Calculated properties

Formula & Space group & System & Functional & Result \\
\hline
TiWBe$_4$B$_4$ & #65 & - & DFT-r2SCAN & formation energy -0.38 eV/atom \\
KFeZnP$_2$ & #66 & - & DFT-r2SCAN & magnetic moment 0.00 μB/atom \\
Rb$_2$Mn$_3$Cl$_{12}$ & #81 & - & DFT-PBE & largest atomic moment 3.36 μB; magnetisation 0.27 T; size of the spin polarisation at Fermi level 6 %; lead of parallel spins over the best other order 5 meV per magnetic atom \\
NaLiCr$_2$S$_4$ & #74 & - & DFT-r2SCAN & magnetic moment 0.75 μB/atom \\
Mn$_2$Sc$_7$S$_{10}$ & #12 & metal: Li, role: anode & DFT-r2SCAN & mean voltage with Li down to 0.05 V 0.40 V; capacity for Li down to 0.05 V 719 mAh/g; change of volume with Li down to 0.05 V 89 % \\
Na$_3$RuO$_3$ & #63 & - & DFT-r2SCAN & formation energy -1.35 eV/atom \\
Cs$_3$LaCl$_6$ & #225 & - & DFT-r2SCAN & formation energy -2.43 eV/atom \\
RbCo$_2$F$_7$ & #13 & transition: Néel & r2SCAN+U fit to orders & Curie-Weiss temperature by the fit to orders -459 K; magnon bandwidth by the fit to orders 57 meV; magnon speed by the fit to orders 19.4 km/s \\